Computed values

At the PBEsol+D3(BJ) level, the (010) surface of In3Ga2AsSb4 [Cm] (4.4 Å film) (remark: doubtful: it includes the strain energy of another functional's geometry) shows a surface energy of 0.65 J/m². According to GGA-PBEsol, the (0 0 1) surface plane of VTiGe [Pnma] (8.0-Å-thick slab) has a surface energy of 2.58 J/m². According to HSE06 hybrid DFT, the (0 0 1) surface plane of In2Ni2Ca [C2/m] (9.7-Å-thick slab) (remark: doubtful: it includes the strain energy of another functional's geometry) has a surface energy of 1.05 J/m². At the EAM (force field) level, the (0001) surface of Ru [R-3m] (10.7 Å film) shows a surface energy of 2.90 J/m². At the DFT-LDA level, the (1 0 1) surface plane of IrZr2 [I4/mcm] (4.3-Å-thick slab) (remark: doubtful: it includes the strain energy of another functional's geometry) shows a surface energy of 1.99 J/m². According to PET-MAD-S 1.6 (machine-learned potential), the (11-20) surface plane of Zn3Hg2SeTe4 [R3m] (6.5-Å-thick slab) has a surface energy of 0.30 J/m². According to r2SCAN+SOC, the (1 0 0) surface plane of Y2Se2Te [Immm] (8.4-Å-thick slab) has a surface energy of 0.81 J/m². At the r2SCAN+D3(BJ)-ATM level, the (110) surface of Ti2TaNb8 [C2/m] (8.6 Å film) shows a surface energy of 2.69 J/m². According to MS-PBEl, the (10-11) surface of 4H-Ag [P63/mmc] (4.2 Å film) (remark: doubtful: it includes the strain energy of another functional's geometry) has a surface energy of 0.87 J/m². As measured, Ag (Fm-3m) has a mean surface energy of 1.14 J/m² (crystal-vapour). At the GGA-PBEsol level, the (1 0 0) surface plane of Ni3CoFe2 [Cmmm] (5.2-Å-thick slab) shows a surface energy of 2.81 J/m². At the GGA-PBEsol level, the (11-20) surface plane of ZnHgBe2Te4 [P3m1] (4.2-Å-thick slab) shows a surface energy of 0.21 J/m². According to DFT-LDA, the (11-20) surface plane of ScLaP2 [R-3m] (11.9-Å-thick slab) (remark: doubtful: it includes the strain energy of another functional's geometry) has a surface energy of 1.49 J/m².